DFT results

Crystal, Space group, System, Theory, Strain energy [meV per atom], Average in-plane stress (tensile positive) [GPa]
TaFeS4, "Cmmm, no. 65", under biaxial strain of -0.5% in the (001) plane, SevenNet-l3i5 (machine-learned potential), 0.427, -0.786